Simulation summary

- α-cristobalite SiO$_2$(101) surface with 4.9 single silanol groups per nm², band of the antisymmetric Si-O stretch of O bonded to two Si (one mode per cell) at the reacting site after the step O-H* + SiMe3(NEt2) → O-SiMe2(NEt2)* + CH4, simulation cell of 1.6 nm²: rev-vdW-DF2 (remark: the product may have lower forms) average length of the stretching bonds 1.633 angstrom
- bare Ru(0001), band of the antisymmetric C-H stretch of CH3 bonded to O (2 modes per cell) at the reacting site before the step OMe* → H2C=O* + H* (earlier: OMe is adsorbed alone), 1.0 nm² cell: GGA-PBEsol average length of the stretching bonds 1.103 angstrom
- amorphous InGaZnO4 with 6.9 OH per nm², band of the O-H stretch of hydrogen-bonded OH bonded to Ga and In (the higher in wavenumber of 2 such; one mode per cell) at the reacting site after the step O-H* + WF6 → O-WF5* + HF, 1.2 nm² cell: r²SCAN+rVV10 (remark: one small patch, and a learned potential made the glass; the product may have lower forms) average length of the stretching bonds 0.972 angstrom, bond-parallel Cartesian force constant k$_∥$ between the two bonded atoms 45.5 eV/Å², H···F H-bond distance 1.98 angstrom
- (0001) face of beta-Si$_3$N$_4$ carrying 6.0 NH$_2$ sites and 6.0 NH sites per nm², band of the symmetric C-H stretch of CH2 bonded to C and N (mixed with the C-H stretch of CH3 bonded to N; one mode per cell) at the reacting site after the step N-Hf(NH2)(NEtMe)2* + NH3 → N-Hf(NH2)2(NEtMe)* + HNEtMe (earlier: Hf(NEtMe)4 binds at N-H and loses NEtMe as HNEtMe, then NH3 replaces the grafted group's NEtMe with NH2, releasing HNEtMe), simulation cell of 1.5 nm²: GGA-PBEsol (remark: the product may have lower forms) average length of the stretching bonds 1.118 angstrom
- Ir(111) surface with a (2×2) overlayer of O in fcc hollows at 0.25 ML coverage, band of the C-H stretch of CH2 bonded to two C (the 2nd highest in wavenumber of 3 such; one mode per cell) at the reacting site after the step Ru(EtCp)2 → C14H17Ru* + H* (Ru(EtCp)2 dissociates at a C-H bond of an ethyl's CH3), simulation cell of 1.0 nm²: GGA-PBEsol (remark: the product may have lower forms) average length of the stretching bonds 1.127 angstrom
- InAs(110), clean surface, band of the antisymmetric C-H stretch of CH3 bonded to N (2 modes per cell) at the reacting site after the step SiMe3(NMe2) → SiMe3* + NMe2*, simulation cell of 1.6 nm²: rev-vdW-DF2 (remark: the product may have lower forms) average length of the stretching bonds 1.105 angstrom
- hydroxylated monoclinic HfO2(-111), with 2.3 terminal OH and 2.3 bridging OH per nm², band of the Hf-O stretch of O bonded to Hf and Si (mixed with the antisymmetric Hf-O stretch of O bonded to three Hf and Si; one mode per cell) at the reacting site after the step O-H* + SiCl4 → O-SiCl3* + HCl, 1.3 nm² cell: GGA-PBEsol (remark: the product may have lower forms) average length of the stretching bonds 2.063 angstrom
- adsorbate-free Mo(110), band of the C-H stretch of CH3 bonded to C (the higher in wavenumber of 2 such; one mode per cell) at the reacting site before the step Et* → CH2=CH2* + H* (earlier: Et is adsorbed alone), simulation cell of 1.1 nm²: rev-vdW-DF2 average length of the stretching bonds 1.101 angstrom